DFT results

MgIn2GeN4 (Pm); r2SCAN; density: 5.760 g/cm³; mean distance to the nearest neighbour: 1.974 Å; lattice constant a: 5.477 Å; lattice constant b: 3.351 Å; lattice constant c: 6.009 Å; β of the conventional cell: 90.18 °